- ScCuAl4 in P4/mmm: r²SCAN cell volume per atom 15.7 Å³ per atom
- intermetallic MnFe₃Ga in P2₁/m, (001) facet: r²SCAN E_vac − E_F 4.09 eV
- Ge₂TeI₂ in R3̄m: r²SCAN+D4 mass per unit volume 5.44 g/cm3, E_compound − E_competing phases 38 meV atom⁻¹
- copper tantalum oxide (Cu₂Ta₄O₁₁) in C2: r²SCAN+U magnetic moment per atom 0.00 Bohr magnetons per atom
- CaGdCoNi3 in R3m, (11-23) surface: r²SCAN surface energy σ 1.35 J m-2
- intermetallic Ni₂Cu₈Al in I4/mmm: r²SCAN bulk modulus B_0 169 GPa
- CaCo2Sb2O8 in Cmce: r²SCAN+U highest magnetic moment on any atom 2.59 Bohr magnetons, magnetic polarization J 0.00 T, FM stabilisation energy against the most favourable competing order -9 meV per magnetic atom
- vanadium rhenium boride (VReB₂) in I4₁md: r²SCAN formation enthalpy -0.63 eV/atom